Computed values

compound  system  method  remark  log10[uptake rate on Ru(0001) / uptake rate on ZrO2] at 150 °C  log10[uptake rate on Ru(0001) / uptake rate on ZrO2] at 250 °C  log10[uptake rate on Ru(0001) / uptake rate on ZrO2] at 350 °C
bare Ru(0001) vs. monoclinic ZrO2(-111) hydroxylated to 4.5 nm⁻² bridging OH  initial uptake of tricarbonyl(trimethylenemethane)ruthenium after the inhibitor acetic acid (100 Pa; a layer with a one-molecule gap in each cell wherever it stays), precursor at 10 Pa  transition-state theory on rev-vdW-DF2//r2SCAN+rVV10 (no better than guessing on published processes)  this method missed its lab check on sticking probabilities; first steps on ideal surfaces, not a film's selectivity; this approach missed its lab check on selectivity; uptake on Ru(0001) is rough; uptake on ZrO2 may be too low  -6.1  -5.1  -4.4